First-principles data

The reaction MoOF4 → MoF4* + O* at a full inhibitor layer of bis(dimethylamino)dimethylsilane (bound by SiMe2(NMe2)2 → SiC4H12N* + C2H6N*; 1.3 per nm²) on bare W(110) surface (1.48 nm² cell) was studied in r²SCAN+rVV10 (remark: not checked against measurements; from a constrained structure, not a true saddle; the top may be a constrained point on the way into the layer), where its E_TS relative to the separated reactants equals -1.57 eV and its change in transition-state energy due to the inhibitor (inhibited − uninhibited, most favorable site on each) equals 2.70 eV.

Within rev-vdW-DF2//r²SCAN+rVV10, the reaction N-H* + Ru(tmm)(CO)3 → N-Ru(CO)3(tmm·H)* (Ru(tmm)(CO)3 = tricarbonyl(trimethylenemethane)ruthenium) at a full inhibitor layer of benzoic acid (bound by PhCOOH + NH2* → C7H5O2* + NH3; 4.3 per nm²), less one molecule per cell, on a-Si3N4 slab terminated by NH2 (4.3 nm⁻²) and NH (4.3 nm⁻²) (1.16 nm² cell) (remark: not checked against measurements; from a constrained structure, not a true saddle; its edge-sharing tetrahedra may be unusually reactive; one patch of a glass that a learned potential made; the slab has a lower form; the true top may be higher) is found to have an E_TS relative to the separated reactants of 2.44 eV, an E_TS − E_IS, with the adsorbed state as initial state (IS) of 2.92 eV and a change in transition-state energy due to the inhibitor (inhibited − uninhibited, most favorable site on each) of 2.05 eV.